First-principles data

Mg5Zn intermetallic in Amm2, orthorhombic
functional: PET-OMAD-S (machine-learned potential)
G_VRH: 17.84 GPa
Hill Young's modulus EH: 46.47 GPa
Hill-averaged Poisson ratio: 0.302
longitudinal sound velocity vl (polycrystalline): 5.013 km/s
polycrystalline transverse sound velocity: 2.668 km/s
Debye characteristic temperature from elastic data: 323.6 K

PbBi2S4 (lead bismuth sulfide) in Cmcm, orthorhombic
functional: PET-MAD-S 1.6 (machine-learned potential)
G_VRH: 18.23 GPa
Hill Young's modulus EH: 48.34 GPa
Hill-averaged Poisson ratio: 0.326
longitudinal sound velocity vl (polycrystalline): 3.233 km/s
polycrystalline transverse sound velocity: 1.643 km/s
Debye characteristic temperature from elastic data: 184.0 K

Ag2GeTe3 in Cmc21, orthorhombic
functional: SevenNet-0 (machine-learned potential)
G_VRH: 6.75 GPa
Hill Young's modulus EH: 19.06 GPa
Hill-averaged Poisson ratio: 0.413
longitudinal sound velocity vl (polycrystalline): 2.812 km/s
polycrystalline transverse sound velocity: 1.083 km/s
Debye characteristic temperature from elastic data: 114.8 K

MgPt2 intermetallic in Pnma, orthorhombic
functional: EAM (force field)
G_VRH: 29.20 GPa
Hill Young's modulus EH: 82.23 GPa
Hill-averaged Poisson ratio: 0.408
longitudinal sound velocity vl (polycrystalline): 3.631 km/s
polycrystalline transverse sound velocity: 1.430 km/s
Debye characteristic temperature from elastic data: 191.2 K

PdCu4 intermetallic in Immm, orthorhombic
functional: PET-OMAD-S (machine-learned potential)
G_VRH: 49.40 GPa
Hill Young's modulus EH: 134.4 GPa
Hill-averaged Poisson ratio: 0.360
longitudinal sound velocity vl (polycrystalline): 4.770 km/s
polycrystalline transverse sound velocity: 2.228 km/s
Debye characteristic temperature from elastic data: 325.9 K

CaMg5InGa in C2/c, on the lattice of CaMg5AlGa
functional: PET-MAD-S 1.6 (machine-learned potential)
G_VRH: 21.95 GPa
Hill Young's modulus EH: 55.98 GPa
Hill-averaged Poisson ratio: 0.275
longitudinal sound velocity vl (polycrystalline): 4.830 km/s
polycrystalline transverse sound velocity: 2.689 km/s
Debye characteristic temperature from elastic data: 310.5 K

InLuGe2O7 in C2/m, monoclinic
functional: MACE-MPA-0 (machine-learned potential)
G_VRH: 46.02 GPa
Hill Young's modulus EH: 122.9 GPa
Hill-averaged Poisson ratio: 0.336
longitudinal sound velocity vl (polycrystalline): 5.528 km/s
polycrystalline transverse sound velocity: 2.750 km/s
Debye characteristic temperature from elastic data: 385.2 K

Y4Sb3S in Pmm2, orthorhombic
functional: PET-OMAD-S (machine-learned potential)
G_VRH: 35.84 GPa
Hill Young's modulus EH: 90.82 GPa
Hill-averaged Poisson ratio: 0.267
longitudinal sound velocity vl (polycrystalline): 4.452 km/s
polycrystalline transverse sound velocity: 2.510 km/s
Debye characteristic temperature from elastic data: 275.5 K